DFT results

With DFT-PBE, we obtain for Ca1 Ga5 (space group F-43m, no. 216) (under an applied pressure of 2 GPa) a cell length a of 7.814 Å, a theoretical density of 5.412 g cm⁻³, a mean nearest-neighbour (NN) spacing of 2.913 Å, a minimum distance from Ca to its nearest neighbors of 3.241 Å, a longest Ca bond length in the first coordination shell of 3.383 Å and a ΔV/V of -3.859 %.

With GW (G₀W₀@PBE), we obtain for Al1 Cu2 In1 O4 (space group P-3m1, no. 164) (biaxial ε∥ = -2.4%, (0001) plane) a calculated minimum direct band gap of 2.509 eV.

Calculations on K2 O6 W1 Zr1 (space group P4/mmm, no. 123) (-2.4% (100) biaxial strain, out-of-plane dimension fixed) with PET-MAD-S 1.6 (machine-learned potential) yield a ΔE vs. the undeformed cell of 19.99 meV per atom and a mean in-plane stress σ∥ (positive = tensile) of -10.71 GPa.

Calculations on In3Ga (space group Cmmm) with DFT-PBEsol yield a lowest zone-centre optic mode frequency (negative when imaginary) of 31.86 1/cm.